Calculations on the reaction AlH3(N(CH3)3)* → AlH2(N(CH3)3)* + H* on Ir(111) precovered with 1.9 hfac per nm² (1.61 nm² cell, hfac: hexafluoroacetylacetonate) with rev-vdW-DF2 yield a r(Al···H) of the scissile bond in the transition structure of 3.04 Å, a TS imaginary mode frequency with a frozen slab (absolute value) of 191 cm-1, a net adsorbate charge at the transition state from Bader analysis of 1.66 e and a ΔZPE‡ (forward) of -0.07 eV.
Calculations on the elementary step AlH(CH₃)₂* → Al(CH₃)₂* + H* on CoAl(110) (Al/Co termination, Cl precoverage 6.6 nm⁻²) (0.91 nm² surface supercell) with rev-vdW-DF2 yield a r(Al···H) of the scissile bond in the transition structure of 2.29 Å, a TS imaginary mode frequency with a frozen slab (absolute value) of 275 cm-1, a net adsorbate charge at the transition state from Bader analysis of 0.33 e and a ΔZPE‡ (forward) of -0.04 eV.
Calculations on the AlHI–H bond-breaking step AlH₂I* → AlHI* + H* on Al-terminated D023-ZrAl₃(110) with rev-vdW-DF2 yield a r(Al···H) of the scissile bond in the transition structure of 3.01 Å, a TS imaginary mode frequency with a frozen slab (absolute value) of 286 cm-1, a net adsorbate charge at the transition state from Bader analysis of -1.39 e and a ΔZPE‡ (forward) of -0.06 eV.